crystal & symmetry & system & theory & result \\
\hline
trigonal BiRu2Ba3O9 & P-3m1 & neutral O vacancy (V_O) (next to 2 Ru), vs. pure elements, 30 atoms/cell & MACE-MPA-0 (machine-learned potential) & defect formation energy 3.30 eV \\
InSn2Sb3 & I4/mmm & Te substituting for Sb (next to 1 In and 5 Sn), 1 in 15 & PET-OMat-S (machine-learned potential) & substitution energy -0.63 eV \\
orthorhombic CrFCl2 & Immm & Br substitutional on Cl (Br_Cl), 1 of 16 replaced & r2SCAN+rVV10 & lattice constant a 3.368 Å; lattice constant b 3.811 Å; lattice constant c 11.80 Å; mean distance from the doped site to its 2 nearest neighbours 2.476 Å; change in volume per atom 1.243 % \\
rhombohedral GdBaO3(10-10) slab & R-3c & film thickness 7.1 Å & GGA-PBEsol & net moment 1.20 μB/atom \\
ordered Cd0.6Zn0.4S & - & (100) slab, thickness ≈ 8 Å, indexed as {110} in the underlying cubic cell & SCAN+rVV10 & ionization energy 6.28 eV \\
Ti6Ir7Al16 & Fm-3m & neutral Ir vacancy (site 1 of 2), 29-atom cell & DFT-LDA & density of states within about 0.4 eV of the Fermi level 0.486 states/eV per atom \\
vacancy-ordered double perovskite ZrCs2Cl6 & - & neutral Zr vacancy (V_Zr), 36-atom simulation cell & r²SCAN & mean outward shift of the defect site's first shell of neighbours -0.202 Å; largest shift of a host atom 0.894 Å \\
Cr2GaC MAX phase & P63/mmc & Pb substituting for Ga, 1 in 8 & mBEEF & density of states within about 0.4 eV of the Fermi level 0.672 states/eV per atom; spin polarisation near the Fermi level 52.48 %; net spin moment of the cell 30.57 μB; largest spin moment on one atom 2.354 μB \\